DFT results

α-quartz SiO2(10-10) with 7.6 vicinal silanols per nm², band of the bend of OH bonded to Si (mixed with the motion of the slab's own bonds; 10 modes per cell), 1.3 nm² cell | rev-vdW-DF2 (remark: not checked against measurements) | infrared band strength per cell for out-of-plane polarisation 370 km/mol
Si (001) (2×1 phase, H-capped elsewhere), band of the antisymmetric Si-H stretch of SiH3 bonded to Ge (4 modes per cell) at the reacting site after the step Si2H6(g) → SiH3* + SiH3* (at neighbouring atoms of two dimers in one row (bare Ge and bare Ge)), 2.4 nm² surface cell | rev-vdW-DF2 (remark: not checked against measurements; the product may have lower forms) | infrared band strength per cell for out-of-plane polarisation 20 km/mol